Within transition-state theory on RPBE//r2SCAN+rVV10, the reaction O-H* + SnMe(NMe2)3 → O-SnMe(NMe2)2* + HNMe2 (first ligand exchange) on (101)-oriented alpha-cristobalite SiO2 with a silanol number of 4.9 OH/nm2 (all single silanols) (1.63 nm² supercell) (remark: r2SCAN+rVV10 missed its lab check on barriers; a barrierless path may exist) is found to have a log10 of the rate constant of crossing the barrier in s⁻¹ (from the adsorbed state, 100 °C) of 9.0, a log10 of the rate constant of crossing the barrier in s⁻¹ (from the adsorbed state, 200 °C) of 9.6, a log10 of the rate constant of crossing the barrier in s⁻¹ (from the adsorbed state, 300 °C) of 10.0 and a log10 of the rate constant of crossing the barrier in s⁻¹ (from the adsorbed state, 400 °C) of 10.3. C on O's site next to C on O's site in HfO2 (Pca21) (charge +1, spin 1/2, on the O site with 4 Hf at a mean 2.18 Å and the O site with 4 Hf at a mean 2.18 Å, about C1 symmetry, nucleus: O with 4 Hf at 2.11 to 2.33 Å, 3.48 Å from the atom with the most spin) was studied in r2SCAN on HSE06 geometries (remark: the electron may be partly the host's own; in a test radical the isotropic part was over 25% off the all-electron value), where its isotropic ¹⁷O hyperfine coupling a equals -15.0 MHz and its axial ¹⁷O hyperfine coupling b (A∥ = a + 2b) equals -3.79 MHz.